Calculated properties

compound & case & functional & remark & (+1/0) charge transition level above the VBM of amorphous Al$_2$O$_3$ [eV] & (0/-1) charge transition level above the VBM of amorphous Al$_2$O$_3$ [eV] \\
\hline
O_i near the a-Al$_2$O$_3$/a-SiO$_2$ interface & d = 2.0 Å from interface 1 into a-Al$_2$O$_3$, bonding: 3 Al (q = +2), 4 Al (q = -2) & HISS & one site in one model; a metastable level in HSE06; includes a wider rearrangement of the stack; the defect moves or rebonds away from this site; not converged with the cell's size; the same calculation in HSE06 missed its lab check & 1.79 & 2.49 \\